Computed values

Within DFT-HSE06, AuLaS2 [P2_1/m] is found to have a calculated direct gap Eg,dir of 2.275 eV. CSe2 (carbon diselenide) [Cmce] (under 1.5 GPa pressure) was studied in r2SCAN+D3(BJ), where its calculated direct gap Eg,dir equals 1.943 eV.